Computed values

yttrium rhenium boride YReB4 (Pbam, #55), (211) facet by r2SCAN => surface energy 2.31 J m-2
calcium neodymium ruthenium oxide CaNd3Ru4O12 (Pm, #6), (11-1) facet by r2SCAN => surface energy 1.57 J m-2
BaSrRhTaO6 (F-43m, #216), (110) facet by r2SCAN => surface energy 1.67 J m-2
rhombohedral BiFeO3 (R3c, #161), (10-14) facet by r2SCAN => surface energy 0.97 J m-2
antiperovskite Ca3SnO, (100) facet by r2SCAN (remark: may be polar) => surface energy 1.08 J m-2
aluminum tantalum oxide AlTaO4 (C2/m, #12), (40-1) facet by r2SCAN+rVV10 => surface energy 1.14 J m-2
zirconium germanide Zr2Ge3 (Pmmn, #59), (011) facet by r2SCAN => surface energy 1.31 J m-2
SrCaLaCu2ZnSi3 (C2/m, #12), (101) facet by r2SCAN => surface energy 1.01 J m-2
Co2GeSe (Pmn21, #31), (010) facet by r2SCAN+rVV10 => surface energy 1.16 J m-2
Ag13Zn2 (P-1), (010) surface by r2SCAN => surface energy 0.98 J m-2
LiMg2Hg2AlS6 (P1, #1), (100) facet by r2SCAN+rVV10 => surface energy 0.47 J m-2
Sm3BCN4 (Imm2), (101) surface by r2SCAN => surface energy 1.45 J m-2